Task: estimate the HSE06 result for nitrogen replacing a dangling-bond silicon atom back-bonded to three silicon atoms close to the Si(001)–SiO<sub>2</sub> interface (in the silicon, 0.8 Å away from interface 2) (remark: one site in one model; this method missed its lab check).
Answer: isotropic part of the 29Si hyperfine tensor at the atom with the largest spin, charge state -1 -489.8 MHz

Q: What does HSE06 give for interstitial H near the interface of SiO2 on 4H-SiC(1-100) (5.6 Å into the amorphous SiO2 from interface 2, bonded to 1 O at charge +1, bonded to 1 O at charge -1) (remark: one site in one model; the H stays a proton, with its electrons on the stack's own atoms; this method missed its lab check)?
A: The isotropic part of the 29Si hyperfine tensor at the atom with the largest spin, charge state 0 is -1305.1 MHz.

Q: What does HSE06 give for a Si dangling bond (backed by three Si) with added S near the interface of HfO2 on Si(001) (0.6 Å into the Si from interface 1, the upper (001) face of Si against HfO2) (remark: one site in one model; the passivant also bonds to other atoms; the defect moves or rebonds away from this site; this method missed its lab check)?
A: The isotropic part of the 29Si hyperfine tensor at the atom with the largest spin, charge state 0 is -337.8 MHz.

Q: What does HSE06 give for an O vacancy with added H near the interface of SiO2 on Si0.75Ge0.25(001) strained to Si (0.3 Å into the Si0.75Ge0.25 from interface 1) (remark: one site in one model; this method missed its lab check)?
A: The isotropic part of the 29Si hyperfine tensor at the atom with the largest spin, charge state 0 is -397.7 MHz.